DFT results

With revTPSS, we obtain for LaFe2C2 in I4/mmm (+3% biaxial strain parallel to (001)) a density of states N(E) averaged over approximately E_F ± 0.2 eV of 0.577 states/eV per atom.
With GGA-PBEsol, we obtain for InAl3N3Sb in Pm a density of states N(E) averaged over approximately E_F ± 0.2 eV of 0.191 states/eV per atom.
Calculations on WMoCo2 in Cmmm with LAK yield a density of states N(E) averaged over approximately E_F ± 0.2 eV of 0.566 states/eV per atom.
With DFT-LDA, we obtain for TiP-type zirconium monoarsenide in P63/mmc (input structure in space group P63/mmc) a density of states N(E) averaged over approximately E_F ± 0.2 eV of 0.300 states/eV per atom.
Calculations on PdGa in Pnma with r²SCAN (remark: doubtful: it relaxed to a cell whose proportions differ from the given one's by over 8%) yield a density of states N(E) averaged over approximately E_F ± 0.2 eV of 0.346 states/eV per atom.
Calculations on Cu4MnSe4 in I-42m with PBEsol+SOC yield a density of states N(E) averaged over approximately E_F ± 0.2 eV of 0.398 states/eV per atom, a max. atomic spin moment m_s of 3.379 Bohr magnetons and a maximum on-site orbital magnetic moment (absolute value) of 0.019 Bohr magnetons.
With PBEsol+SOC, we obtain for Au3Cu2 in Immm a density of states N(E) averaged over approximately E_F ± 0.2 eV of 0.282 states/eV per atom.
With HSEsol, we obtain for Ti4Fe in I4/m a density of states N(E) averaged over approximately E_F ± 0.2 eV of 0.835 states/eV per atom.
Calculations on Zr2PdAu3Al2 in P3m1 with r²SCAN yield a density of states N(E) averaged over approximately E_F ± 0.2 eV of 0.492 states/eV per atom.
With r²SCAN, we obtain for Na2MoBr6 in R-3 a density of states N(E) averaged over approximately E_F ± 0.2 eV of 0.373 states/eV per atom, a degree of spin polarisation around E_F of 100 % and a max. atomic spin moment m_s of 1.686 Bohr magnetons.
With DFT-LDA, we obtain for TiGaB in P-6m2 (+1% biaxial strain parallel to (0001)) a density of states N(E) averaged over approximately E_F ± 0.2 eV of 0.172 states/eV per atom, a Fermi-surface average of v_F of 3.236 10⁵ m/s, an E_strain of 3.358 meV atom⁻¹ and an avg. in-plane stress (+ = tension) of 4.461 GPa.
Calculations on CoGeSi in P21/m with r2SCAN-L yield a density of states N(E) averaged over approximately E_F ± 0.2 eV of 0.305 states/eV per atom.
With HSE, we obtain for TaNb2W2Ru in Cmmm a density of states N(E) averaged over approximately E_F ± 0.2 eV of 0.609 states/eV per atom.
With GGA-PBEsol, we obtain for TaNbV2C3 in R3m a density of states N(E) averaged over approximately E_F ± 0.2 eV of 0.528 states/eV per atom.
With vdW-DF2, we obtain for anti-CdI2-type dititanium oxide a density of states N(E) averaged over approximately E_F ± 0.2 eV of 0.378 states/eV per atom and a Fermi-surface average of v_F of 3.491 10⁵ m/s.
Calculations on La2InGa in P4/mmm with WC yield a density of states N(E) averaged over approximately E_F ± 0.2 eV of 0.608 states/eV per atom and a Fermi-surface average of v_F of 3.280 10⁵ m/s.
Calculations on ZrCuGe2 in P4/nmm with r²SCAN yield a density of states N(E) averaged over approximately E_F ± 0.2 eV of 0.392 states/eV per atom.
With HISS, we obtain for TiTaCu in P4/nmm (at 6 GPa) a density of states N(E) averaged over approximately E_F ± 0.2 eV of 0.739 states/eV per atom.
Calculations on CoAg7 in I4/mmm (cell parameters taken from CoPd7) with GGA-PBEsol yield a density of states N(E) averaged over approximately E_F ± 0.2 eV of 0.641 states/eV per atom, a degree of spin polarisation around E_F of -57.24 % and a max. atomic spin moment m_s of 1.425 Bohr magnetons.
Calculations on CaZrBi2 in R-3m (-1.2% uniaxial strain parallel to [1-100]) with r2SCAN+SOC yield a density of states N(E) averaged over approximately E_F ± 0.2 eV of 0.264 states/eV per atom and a Fermi-surface average of v_F of 5.245 10⁵ m/s.
Calculations on CrNi in P4/mmm with GGA-PBEsol yield a density of states N(E) averaged over approximately E_F ± 0.2 eV of 1.301 states/eV per atom and a Fermi-surface average of v_F of 2.639 10⁵ m/s.
With HISS+SOC, we obtain for Hf2NbC2N in I4mm a density of states N(E) averaged over approximately E_F ± 0.2 eV of 0.222 states/eV per atom.
With LDA (VWN), we obtain for BaPt4Cd in F-43m a density of states N(E) averaged over approximately E_F ± 0.2 eV of 0.758 states/eV per atom.
Calculations on CaPd2PSb in I4mm with r2SCAN-L yield a density of states N(E) averaged over approximately E_F ± 0.2 eV of 0.392 states/eV per atom.